r2SCAN+rVV10 gives an Ag adatom on bare AlN(10-10) (remark: this method missed its lab check on barriers; a lower route may have been missed) a hopping diffusion barrier in the second easiest direction of 0.640 eV.
r2SCAN+rVV10 predicts that an isolated Cu atom on 2×1-reconstructed Si(100) with each dimer atom capped by one H (remark: this method missed its lab check on barriers; a lower route may have been missed; the adatom is metastable, as it's lower once it enters or rearranges the surface; it may sink or react before it hops; it has partly or wholly broken a bond of the surface; may depend on the cell and k-mesh) has a hopping diffusion barrier in the second easiest direction of 0.335 eV.